Computed values

The (100) surface of Co2NiSi6 [Immm] (5.7 Å film) was studied in PBE, where its surface energy γ equals 1.62 J/m^2. Within rSCAN, the (001) face of Ga-I (6.7 Å film) (remark: doubtful) is found to have a density of electronic states g(E) within roughly 0.2 eV on either side of the Fermi level of 0.340 states/eV per atom. Nb replacing Ir (NbIr) in IrRuO4 [Cmmm] (1 in 4) was studied in PBEsol, where its density of electronic states g(E) within roughly 0.4 eV on either side of the Fermi level equals 0.515 states/eV per atom. Within r2SCAN, Ge replacing Al (GeAl) (next to 6 Al, 4 Ir and 4 Ni) in Al3NiCoIr [P4mm] (8.33% Ge) is found to have a density of electronic states g(E) within roughly 0.4 eV on either side of the Fermi level of 0.289 states/eV per atom, a spin polarisation of the electronic states near the Fermi level of 13.02 %, a total spin magnetic moment of the cell of 3.245 μ_B and a largest local magnetic moment (spin contribution) of 0.835 μ_B. Within PBEsol, the (100) face of Ga3N2As [Imm2] (6.9 Å film) is found to have a nearest-neighbor distance averaged over all atoms of 1.984 angstrom, a slab thickness between the outermost nuclei of 6.417 angstrom and a shortest interatomic distance of 1.864 angstrom. Within PBEsol, the (110) surface of CoTi [Pm-3m] (12.5 Å film) is found to have a nearest-neighbor distance averaged over all atoms of 2.479 angstrom, a slab thickness between the outermost nuclei of 10.51 angstrom and a shortest interatomic distance of 2.352 angstrom. Within r²SCAN+D3(BJ), a sheet of GaS [R-3m] (2 layers) is found to have an EA of 3.63 eV. TiO2 [P3_121] was studied in r²SCAN+rVV10, where its calculated band gap E_g equals 4.10 eV. In experiments on TiO2 (phase not stated), the band gap is 3.05 eV (above 800 K).